{"compound": "the reaction Mo(CH2CHCH2)Cp(CO)2* → Mo(cyclo[CCHCHCHCH])(CH2CHCH2)(CO)2* + H* on Mo(110) precovered with 1.1 (Cp) per nm²", "system": "1.75 nm² cell", "method": "harmonic transition-state theory on r²SCAN+rVV10//rev-vdW-DF2", "remark": "the same calculation in rev-vdW-DF2 missed its lab check on clean surfaces' barriers; may be too fast, as any rise to the separated fragments isn't counted", "log10 of the reaction probability per collision from the gas (300 °C, if the layer doesn't block it)": 0.0}
{"compound": "the reaction Ru(EtCp)2* → Ru(cyclo[C(CHCH3)CHCHCHCH])(EtCp)* + H* on Ru(0001) precovered with 5.0 O per nm²", "system": "1.59 nm² cell", "method": "harmonic transition-state theory on r²SCAN+rVV10//rev-vdW-DF2", "remark": "the same calculation in rev-vdW-DF2 missed its lab check on clean surfaces' barriers; the barrier may be too high, as the path starts above the reactants' lowest state; any barrier to entering the layer is left out; may be too fast, as any rise to the separated fragments isn't counted", "log10 of the reaction probability per collision from the gas (300 °C, if the layer doesn't block it)": 0.0}